At the transition-state theory on rev-vdW-DF2//r²SCAN+rVV10 level, the reaction O-H* + HfCl4 → O-HfCl3* + HCl (first ligand exchange) on non-crystalline Al₂O₃ with 7.2 surface OH per nm² (slab model with a 1.11 nm² lateral cell) (remark: r2SCAN+rVV10 missed its lab check on barriers; one patch of a glass that a learned potential made; other bonds change too; the products lie above the transition state; the saddle may be that of another motion) shows a log10 of the rate constant of crossing the barrier in s⁻¹ (from the adsorbed state, 100 °C) of 4.9, a log10 of the rate constant of crossing the barrier in s⁻¹ (from the adsorbed state, 200 °C) of 7.0, a log10 of the rate constant of crossing the barrier in s⁻¹ (from the adsorbed state, 300 °C) of 8.4 and a log10 of the rate constant of crossing the barrier in s⁻¹ (from the adsorbed state, 400 °C) of 9.3.